{"compound": "Mo at the Σ5 symmetric tilt grain boundary on the (310) plane with [001] tilt axis in fcc Rh", "system": "substitutional at a Rh site 0.6 Å from the GB plane, one solute per 0.91 nm²", "method": "r²SCAN", "remark": "this method missed its lab check", "energy of the segregated solute minus that of the solute on a substitutional site in bulk Rh [eV]": 0.20}